Computed values

r2SCAN with spin–orbit coupling gives RbNa2AgBr4 (Cmcm, orthorhombic) a valence-band spin-splitting energy of 0.00 meV, a linear spin-splitting coefficient for holes of 0.00 eV Å, a SOC-induced conduction-band spin splitting of 0.00 meV and a k-linear conduction-band spin-splitting coefficient of 0.00 eV Å. r2SCAN predicts that Y3Ir2PdAl3 (P-62m, hexagonal) has an electron occupation of the 4d subshell per yttrium atom of 2.1, a barycentre of the filled part of the Y 4d band referenced to the Fermi energy of -2.72 eV, an electron occupation of the 5d subshell per iridium atom of 8.2, a barycentre of the filled part of the Ir 5d band referenced to the Fermi energy of -2.72 eV, an electron occupation of the 4d subshell per palladium atom of 9.3 and a barycentre of the filled part of the Pd 4d band referenced to the Fermi energy of -3.89 eV. r2SCAN gives the 99Ru Mössbauer spectrum of Zr3MnRu4 (P4/mmm) a site-averaged isomer shift δIS (rel. to Ru metal) of -0.11 mm/s. r2SCAN gives Sc3CoSn2 (Pnma, orthorhombic) an average Bader volume of Sc of 13.0 Å3, an average Bader volume of Co of 19.6 Å3 and an average Bader volume of Sn of 34.1 Å3. r2SCAN predicts that Ca3Mg4Ga4 (Immm, orthorhombic) has an interband contribution to ε2 at 3 eV of 9.2 and an interband contribution to ε2 at 5 eV of 4.1. r2SCAN gives Ni3GeSe5 (P2/m, monoclinic) a Ni 3d contribution to N(EF) in states per eV per Ni atom of 0.36, a Ge 4s contribution to N(EF) in states per eV per Ge atom of 0.099, a Ge 4p contribution to N(EF) in states per eV per Ge atom of 0.17 and a Se 4p contribution to N(EF) in states per eV per Se atom of 0.19. HSE06 gives LaAmBr4 (C2/c, monoclinic) (remark: HSE06's gap comes out well under the semilocal one, so its electrons may have settled in another state) a theoretical energy band gap of 0.00 eV. r2SCAN+rVV10 gives C6H8Br2Cl4N4Pd (C2/c, monoclinic) an electron occupation of the 4d subshell per palladium atom of 8.8, an occupied Pd 4d band center relative to the valence band maximum of -1.38 eV, an electron occupation of the 2p subshell per carbon atom of 2.5, an occupied C 2p band center relative to the valence band maximum of -5.73 eV, an electron occupation of the 2p subshell per nitrogen atom of 3.5 and an occupied N 2p band center relative to the valence band maximum of -6.91 eV.